monoclinic Cs<sub>3</sub>Rb<sub>2</sub>AtO<sub>6</sub> in C2/m
functional: r2SCAN meta-GGA
effective mass of electrons at an angle of 15° to the crystallographic c axis: 0.69 m_0
conduction-band effective mass 15° off the bc-plane normal: 0.80 m_0
b-axis electron effective mass: 0.89 m_0